trimethylsilylated α-cristobalite SiO2(101) (2.4 OSiMe3/nm², 2.4 OH/nm²), W atom (in a molecule with no bond to the surface; bonded to 4 N) of intact adsorbed W(NtBu)2(NMe2)2, adsorbate coverage of 0.61 per nm² by PBEsol ΔSCF on r2SCAN+rVV10 geometries (remark: not checked against measurements; one of several forms of this termination; less sure for a transition metal in a compound) -> core-level W 4f7/2 binding-energy shift (relative to W bonded to 4 N in gaseous W(NtBu)2(NMe2)2) -0.68 eV